Computed values

1. N dopant at the O site of amorphous In-Zn-O with cation ratio In:Zn = 2:1, on a fourfold-coordinated O site with In (2.09, 2.22, 2.25 Å) and Zn (2.47 Å) neighbors in the pristine host: HSE06 (relaxed in HSE06) (remark: a learned potential made the glass; not checked against measurements, and a related check on crystals missed; one site in one model; includes a lasting rearrangement of the glass) U_eff -2.03 eV
2. 4H-SiC, Rh dopant on a C site (Rh<sub>C</sub>), 4H, C(k) site, q = +1, free-carrier scattering neglected, directionally averaged: r2SCAN + T-matrix and Boltzmann transport (remark: this method missed its lab check on dopants that give free carriers; the defect's scattering is probably a little low) defect density threshold for 10% suppression of κ<sub>ph</sub> at T = 300 K 1.3e+18 cm^-3, defect density threshold for 50% suppression of κ<sub>ph</sub> at T = 300 K 3e+19 cm^-3
3. zinc-blende AlP [F-43m], Zr on Al's site, charge +1, no free-carrier scattering: r2SCAN + T-matrix and Boltzmann transport (remark: this method missed its lab check on dopants that give free carriers; the defect's scattering is probably a little low) k<sub>L</sub> (300 K, defect conc. 1e17 cm⁻³) 105 W/m-K, lattice thermal conductivity κ<sub>L</sub> (300 K, 1e18 defects/cm³) 101 W/m-K, lattice thermal conductivity at 300 K for a defect concentration of 1 × 10¹⁹ cm⁻³ 82.3 W/m-K, lattice thermal conductivity (LTC) with 1 × 10^20 defects/cm^3 at T = 300 K 43.5 W/m-K, lattice thermal conductivity (LTC) with 1 × 10^21 defects/cm^3 at T = 300 K 15.0 W/m-K
4. c-In<sub>2</sub>O<sub>3</sub>, Ba dopant on an In site (Ba<sub>In</sub>), at the 8a Wyckoff position with 6 O nearest neighbours, average distance 2.18 Å: DD-RSH-CAM d<sub>NN</sub>(Ba–O) at q = -1 2.51 Å, off-center displacement of Ba (charge state -1) 0.24 Å
5. bare Cu(111), reaction HfCp(NMe2)3 → Hf(C5H5)(NMe2)2* + NMe2* (HfCp(NMe2)3 = (cyclopentadienyl)tris(dimethylamido)hafnium) at a full inhibitor layer of 1,3-dimethylimidazol-2-ylidene (bound by IMe → C5H7N2* + ½ H2; 3.4 per nm²), 1.48 nm² cell, gas at 10 Pa: transition-state theory on rev-vdW-DF2//r2SCAN+rVV10 (remark: not checked against measurements; a surface atom is drawn up, over an unknown barrier; from a constrained structure, not a true saddle; the final products' energy is unknown; with estimated vibrations) log10(net TOF / s⁻¹) at 150 °C, without competing reactions -37.7, log10(net TOF / s⁻¹) at 250 °C, without competing reactions -31.6, log10(net TOF / s⁻¹) at 350 °C, without competing reactions -27.4
6. aqueous-phase scission of the gallium–arsenic bond in Ga(OH)<sub>2</sub>(H<sub>2</sub>O)-AsH<sub>2</sub> (a molecular model for GaAs) by H<sub>3</sub>PO<sub>4</sub>, extra explicit waters: 3, etchant: 1 M, path: new group binds to the metal first: LC-ωPBE-D3(BJ)/SMD//B3LYP-D4 (remark: this method missed its lab check; in ωB97M-V/SMD it lies below a neighboring minimum, so is no barrier from that side; includes the metal's uptake of water; the metal may hold too few waters) TS3 free energy vs. free reactants (Ga-As bond rupture, 25 °C) -9.3 kJ/mol
7. (Zn, W)-codoped w-AlN with Zn on 6.25% and W on 2.08% of cation sites, zero stress, single Al<sub>44</sub>Zn<sub>3</sub>WN<sub>48</sub> SQS, lowest-energy unconstrained switching path found, 48 f.u. reversed: DFT-LDA (remark: not checked against measurements) energy barrier for polarization reversal 80.0 meV per formula unit
8. GaN [P63mc], wurtzite structure, in shear on (0001) along [1-100], other stresses relaxed: HSE06 on r2SCAN geometries (remark: the same calculation in r2SCAN missed its lab check) theoretical strength in shear τ<sub>th</sub> (estimated at the strain of the r²SCAN stress peak) 21.9 GPa